Computed values

r2SCAN+rVV10 gives a w-ZnO(0001) capacitor (Cu(111) electrodes, shorted, V = 0) (8 cation planes thick, fcc Cu strained to fit the film, abrupt single-domain model, at the interface that the polarization points away from) (remark: not checked against measurements) a surface density of contacts between the film's O and the electrode's Cu of 11.1 per nm², a minimum d(O–Cu) across the interface (film O, electrode Cu) of 2.04 Å, an average O–Cu contact length (O in the film, Cu in the electrode) of 2.10 Å, a surface density of contacts between the film's Zn and the electrode's Cu of 16.6 per nm², a minimum d(Zn–Cu) across the interface (film Zn, electrode Cu) of 2.77 Å and an average Zn–Cu contact length (Zn in the film, Cu in the electrode) of 2.88 Å.